DFT results

MgCaGe in P-62m, hexagonal, +0.8% [0001] uniaxial strain / PBE0 (remark: doubtful: the run may have ended in a false, metastable or unconverged electronic or spin state) / computed electronic band gap: 0.3 eV